{"formula": "glassy InGaZnO₄", "case": "In atom (neighbours O at 2.16, 2.17, 2.18, 2.19, 2.21 and 2.21 Å; nearest metal Ga at 2.96 Å; 3.85 Å from the defect) at interstitial H (charge 0; as H on metal; nearest metals Zn at 1.8 Å, Zn at 2.3 Å, In at 3.2 Å, Ga at 3.2 Å and In at 3.3 Å)", "xc": "r2SCAN", "remark": "a learned potential made the glass; the structure isn't a minimum in HSE06; this method's Ga and In couplings were 30 to 70% too small in two measured radicals; the isotropic part lacks core polarization; this form is never the stable one in HSE06", "isotropic part of the ¹¹⁵In hyperfine tensor [MHz]": -15.9, "¹¹⁵In hyperfine coupling tensor principal component (smallest in magnitude) [MHz]": -15.4, "intermediate-magnitude principal value of the ¹¹⁵In hyperfine tensor [MHz]": -16.0, "¹¹⁵In A-tensor principal value (largest by absolute value) [MHz]": -16.3}